{"compound": "PrPd2Ge", "space_group": "Pnma, No. 62", "method": "r²SCAN", "unscreened plasma frequency [eV]": 2.30, "v_F,rms [×10⁵ m/s]": 3.16, "interconnect figure of merit ρλ [×10⁻¹⁶ Ω m²]": 31.2, "minimum plasma energy ħω_p [eV]": 1.74, "maximum Drude plasma frequency [eV]": 2.57, "ρ_0λ along the best axis [×10⁻¹⁶ Ω m²]": 25.0}
{"compound": "Eu2Mo3O10(SeO3)2·H2O", "space_group": "P2_1/m, No. 11", "method": "r²SCAN", "unscreened plasma frequency [eV]": 0.20, "v_F,rms [×10⁵ m/s]": 0.42, "interconnect figure of merit ρλ [×10⁻¹⁶ Ω m²]": 710, "minimum plasma energy ħω_p [eV]": 0.07, "maximum Drude plasma frequency [eV]": 0.24, "ρ_0λ along the best axis [×10⁻¹⁶ Ω m²]": 528}
{"compound": "NiAl (nickel monoaluminide)", "space_group": "P2_13, No. 198", "method": "r²SCAN", "unscreened plasma frequency [eV]": 2.81, "v_F,rms [×10⁵ m/s]": 3.60, "interconnect figure of merit ρλ [×10⁻¹⁶ Ω m²]": 24.3}
{"compound": "Sr3Ag3Sn8", "space_group": "C2/m", "method": "r²SCAN", "unscreened plasma frequency [eV]": 3.52, "v_F,rms [×10⁵ m/s]": 6.51, "interconnect figure of merit ρλ [×10⁻¹⁶ Ω m²]": 28.7, "minimum plasma energy ħω_p [eV]": 1.80, "maximum Drude plasma frequency [eV]": 4.21, "ρ_0λ along the best axis [×10⁻¹⁶ Ω m²]": 20.2}
{"compound": "NiPtAu", "space_group": "I4mm", "method": "r²SCAN", "unscreened plasma frequency [eV]": 4.23, "v_F,rms [×10⁵ m/s]": 3.60, "interconnect figure of merit ρλ [×10⁻¹⁶ Ω m²]": 12.1, "minimum plasma energy ħω_p [eV]": 3.45, "maximum Drude plasma frequency [eV]": 4.57, "ρ_0λ along the best axis [×10⁻¹⁶ Ω m²]": 10.0}
{"compound": "Mg3Ir5B2", "space_group": "P4/mbm, No. 127", "method": "r²SCAN", "unscreened plasma frequency [eV]": 5.29, "v_F,rms [×10⁵ m/s]": 7.07, "interconnect figure of merit ρλ [×10⁻¹⁶ Ω m²]": 13.3, "minimum plasma energy ħω_p [eV]": 3.61, "maximum Drude plasma frequency [eV]": 7.62, "ρ_0λ along the best axis [×10⁻¹⁶ Ω m²]": 6.87}
{"compound": "Zr5SnP2", "space_group": "I4/mcm, No. 140", "method": "r²SCAN", "unscreened plasma frequency [eV]": 2.38, "v_F,rms [×10⁵ m/s]": 2.26, "interconnect figure of merit ρλ [×10⁻¹⁶ Ω m²]": 21.4, "minimum plasma energy ħω_p [eV]": 2.36, "maximum Drude plasma frequency [eV]": 2.42, "ρ_0λ along the best axis [×10⁻¹⁶ Ω m²]": 19.9}
{"compound": "HfNiGe", "space_group": "Pnma", "method": "r²SCAN", "unscreened plasma frequency [eV]": 1.10, "v_F,rms [×10⁵ m/s]": 2.65, "interconnect figure of merit ρλ [×10⁻¹⁶ Ω m²]": 121, "minimum plasma energy ħω_p [eV]": 0.86, "maximum Drude plasma frequency [eV]": 1.33, "ρ_0λ along the best axis [×10⁻¹⁶ Ω m²]": 87.8}
{"compound": "Zr2CBi", "space_group": "R3m, No. 160", "method": "r²SCAN", "unscreened plasma frequency [eV]": 4.99, "v_F,rms [×10⁵ m/s]": 6.42, "interconnect figure of merit ρλ [×10⁻¹⁶ Ω m²]": 13.3, "minimum plasma energy ħω_p [eV]": 2.82, "maximum Drude plasma frequency [eV]": 5.78, "ρ_0λ along the best axis [×10⁻¹⁶ Ω m²]": 9.93}
{"compound": "La2NiPdCu", "space_group": "P21/m", "method": "r²SCAN", "unscreened plasma frequency [eV]": 3.01, "v_F,rms [×10⁵ m/s]": 3.36, "interconnect figure of merit ρλ [×10⁻¹⁶ Ω m²]": 19.4, "minimum plasma energy ħω_p [eV]": 2.59, "maximum Drude plasma frequency [eV]": 3.51, "ρ_0λ along the best axis [×10⁻¹⁶ Ω m²]": 15.1}
{"compound": "MoCrFe", "space_group": "R-3m", "method": "r²SCAN", "unscreened plasma frequency [eV]": 2.31, "v_F,rms [×10⁵ m/s]": 1.49, "interconnect figure of merit ρλ [×10⁻¹⁶ Ω m²]": 15.3, "minimum plasma energy ħω_p [eV]": 2.18, "maximum Drude plasma frequency [eV]": 2.37, "ρ_0λ along the best axis [×10⁻¹⁶ Ω m²]": 14.7}
{"compound": "Pd4SnAs", "space_group": "Pnma, No. 62", "method": "r²SCAN", "unscreened plasma frequency [eV]": 3.64, "v_F,rms [×10⁵ m/s]": 5.44, "interconnect figure of merit ρλ [×10⁻¹⁶ Ω m²]": 21.5, "minimum plasma energy ħω_p [eV]": 3.45, "maximum Drude plasma frequency [eV]": 3.89, "ρ_0λ along the best axis [×10⁻¹⁶ Ω m²]": 19.0}
{"compound": "Ca4NiGa3", "space_group": "Pmm2", "method": "r²SCAN", "unscreened plasma frequency [eV]": 3.33, "v_F,rms [×10⁵ m/s]": 4.28, "interconnect figure of merit ρλ [×10⁻¹⁶ Ω m²]": 20.7, "minimum plasma energy ħω_p [eV]": 1.65, "maximum Drude plasma frequency [eV]": 4.44, "ρ_0λ along the best axis [×10⁻¹⁶ Ω m²]": 12.5}
{"compound": "ScZr2Ni9", "space_group": "P4/mmm, No. 123", "method": "r²SCAN", "unscreened plasma frequency [eV]": 3.28, "v_F,rms [×10⁵ m/s]": 3.51, "interconnect figure of merit ρλ [×10⁻¹⁶ Ω m²]": 24.5, "minimum plasma energy ħω_p [eV]": 3.04, "maximum Drude plasma frequency [eV]": 3.39, "ρ_0λ along the best axis [×10⁻¹⁶ Ω m²]": 23.8}
{"compound": "Sc6AsN2S3", "space_group": "C2/m, No. 12", "method": "r²SCAN", "unscreened plasma frequency [eV]": 2.57, "v_F,rms [×10⁵ m/s]": 3.91, "interconnect figure of merit ρλ [×10⁻¹⁶ Ω m²]": 31.2, "minimum plasma energy ħω_p [eV]": 2.07, "maximum Drude plasma frequency [eV]": 3.09, "ρ_0λ along the best axis [×10⁻¹⁶ Ω m²]": 20.6}
{"compound": "Ca2In5Bi", "space_group": "Pbam", "method": "r²SCAN", "unscreened plasma frequency [eV]": 5.27, "v_F,rms [×10⁵ m/s]": 7.96, "interconnect figure of merit ρλ [×10⁻¹⁶ Ω m²]": 15.2, "minimum plasma energy ħω_p [eV]": 5.23, "maximum Drude plasma frequency [eV]": 5.35, "ρ_0λ along the best axis [×10⁻¹⁶ Ω m²]": 14.7}